First-principles data

BaTb2NiO5 (space group Immm, #71), (0 1 0) surface by the study of adsorption in HSE06 (starting from r2SCAN's structures) => HSE06-calculated hydrogen adsorption energy ΔE_H -0.47 eV
Bi2OSe2 (space group P4/nmm, #129), (0 0 1) surface by the study of adsorption in HSE06 (starting from r2SCAN+rVV10's structures) => HSE06-calculated hydrogen adsorption energy ΔE_H 1.25 eV
SrV4O10 (space group P-1), (001) surface by the study of adsorption in HSE06 (starting from r2SCAN's structures) => HSE06-calculated hydrogen adsorption energy ΔE_H -0.98 eV
HfRuGa (space group P-62m, #189), (11-21) surface by the study of adsorption in HSE06 (starting from r2SCAN's structures) (remark: on one of two sides that nearly tie) => HSE06-calculated hydrogen adsorption energy ΔE_H -1.098 eV
SrLaInO4 (space group Pca21), (100) surface, slab: large by the study of adsorption in HSE06 (starting from r2SCAN's structures) (remark: at this coverage) => HSE06-calculated hydrogen adsorption energy ΔE_H 0.68 eV
Tb4Ru3Cu (space group P4/mmm, #123), (1 1 2) surface by the study of adsorption in HSE06 (starting from r2SCAN's structures) => HSE06-calculated hydrogen adsorption energy ΔE_H -1.28 eV, CH3 adsorption energy (HSE06) -0.24 eV, HSE06-calculated ΔE_H* − ΔE_CH3* -1.04 eV
K4Au7Ge2 (space group R-3m), (0001) surface by the study of adsorption in HSE06 (starting from r2SCAN's structures) => HSE06-calculated hydrogen adsorption energy ΔE_H -0.21 eV
FeIn(BO3)2 (space group R-3, #148), (10-14) surface by the study of adsorption in HSE06 (starting from r2SCAN's structures) => HSE06-calculated hydrogen adsorption energy ΔE_H -0.97 eV
indium mononitride (InN) (space group F-43m, #216), (1 1 0) surface by the study of adsorption in HSE06 (starting from r2SCAN's structures) (remark: at this coverage) => HSE06-calculated hydrogen adsorption energy ΔE_H -1.06 eV
CaCu (space group P21/m, #11), (1 0 1) surface by the study of adsorption in HSE06 (starting from r2SCAN's structures) => HSE06-calculated hydrogen adsorption energy ΔE_H -0.585 eV
WMoB (space group Fmmm, #69), (1 0 0) surface by the study of adsorption in HSE06 (starting from r2SCAN's structures) => HSE06-calculated hydrogen adsorption energy ΔE_H -1.02 eV, HSE06-calculated nitrogen adsorption energy ΔE_N -2.26 eV, ΔΔE_ads(H − N) from HSE06 hybrid DFT 1.24 eV
TiIr3Al2 (space group P4/mmm, #123), (1 0 3) surface by the study of adsorption in HSE06 (starting from r2SCAN's structures) => HSE06-calculated hydrogen adsorption energy ΔE_H -1.15 eV, HSE06-calculated sulfur adsorption energy ΔE_S -2.757 eV, ΔΔE_ads(H − S) from HSE06 hybrid DFT 1.61 eV
Ti12Ga3Ge (space group P-6m2, #187), (0001) surface by the study of adsorption in HSE06 (starting from r2SCAN's structures) (remark: on one of two sides that nearly tie) => HSE06-calculated hydrogen adsorption energy ΔE_H -1.542 eV
Li2BaSnTe4 (space group I-42m, #121), (1 0 0) surface by the study of adsorption in HSE06 (starting from r2SCAN+rVV10's structures) (remark: at this coverage) => HSE06-calculated hydrogen adsorption energy ΔE_H 1.08 eV
Ti5GeSb2 (space group I4/mcm), (100) surface by the study of adsorption in HSE06 (starting from r2SCAN's structures) => HSE06-calculated hydrogen adsorption energy ΔE_H -1.25 eV, HSE06-calculated nitrogen adsorption energy ΔE_N -2.91 eV, ΔΔE_ads(H − N) from HSE06 hybrid DFT 1.664 eV
MgHf5N6 (space group C2/m, #12), (1 3 1) surface by the study of adsorption in HSE06 (starting from r2SCAN's structures) => HSE06-calculated hydrogen adsorption energy ΔE_H -0.641 eV
Pr2Pt3 (space group Cmce, #64), (0 1 0) surface by the study of adsorption in HSE06 (starting from r2SCAN's structures) => HSE06-calculated hydrogen adsorption energy ΔE_H -0.70 eV, CO adsorption energy (HSE06) -1.602 eV, HSE06-calculated ΔE_H* − ΔE_CO* 0.90 eV
Sr3Bi2O (space group Cmcm, #63), (1 5 0) surface by the study of adsorption in HSE06 (starting from r2SCAN's structures) => HSE06-calculated hydrogen adsorption energy ΔE_H -0.40 eV
Hf3Ta2Ge3 (space group P63/mcm, #193), (0001) surface by the study of adsorption in HSE06 (starting from r2SCAN's structures) => HSE06-calculated hydrogen adsorption energy ΔE_H -1.634 eV
HfZr2O (space group Pnna, #52), (2 1 0) surface by the study of adsorption in HSE06 (starting from r2SCAN's structures) => HSE06-calculated hydrogen adsorption energy ΔE_H -1.36 eV
Zr3S4 (space group Cmmm), (201) surface by the study of adsorption in HSE06 (starting from r2SCAN's structures) => HSE06-calculated hydrogen adsorption energy ΔE_H -0.08 eV, OH adsorption energy (HSE06) -1.312 eV, HSE06-calculated ΔE_H* − ΔE_OH* 1.23 eV
Zr3ZnO (space group Cmcm), (130) surface by the study of adsorption in HSE06 (starting from r2SCAN's structures) => HSE06-calculated hydrogen adsorption energy ΔE_H -1.23 eV
La2ReO5 (space group I4/m, #87), (1 0 1) surface by the study of adsorption in HSE06 (starting from r2SCAN's structures) => HSE06-calculated hydrogen adsorption energy ΔE_H -0.27 eV
CuGePS (space group R3m, #160), (11-20) surface by the study of adsorption in HSE06 (starting from r2SCAN's structures) => HSE06-calculated hydrogen adsorption energy ΔE_H -0.19 eV